Simulation summary

HSE06 on r2SCAN geometries predicts that a Zn atom (bonded to 4 O; 3.23 Å from the defect) at an O vacancy holding one H (charge +1; as H on metal; the missing O was bonded to 2 In and 1 Ga; nearest metals Ga at 1.8 Å, In at 2.3 Å, In at 2.4 Å, Ga at 3.3 Å and Zn at 3.4 Å) in InGaZnO4 in a low-density amorphous state at 4.75 g/cm³ (remark: such values missed their lab check; a learned potential made the glass) has a zinc-67 quadrupolar coupling C_Q of 21.8 MHz. rev-vdW-DF2//r2SCAN+rVV10 predicts that diethylzinc adsorbed on a full inhibitor layer of (dimethylamino)trimethylsilane (bound by SiMe3(NMe2) + H* → SiC3H9* + C2H7N; 2.8 per nm²), less one molecule per cell, on amorphous SiO2 film surface with an areal OH density of 4.1/nm² (1.45 nm² cell) (remark: not checked against measurements; one patch of a glass that a learned potential made; the slab has a lower form) has an energy change on adsorption of the intact molecule (negative if bound) of -0.62 eV.